Simulation summary

Calculations on HfZrGeSi3 [C2] with r²SCAN (remark: doubtful: it includes the strain energy of another functional's geometry) yield an energy of mixing from Hf2GeSi3 and Zr2GeSi3 in the C2 structure of 0.833 meV/atom.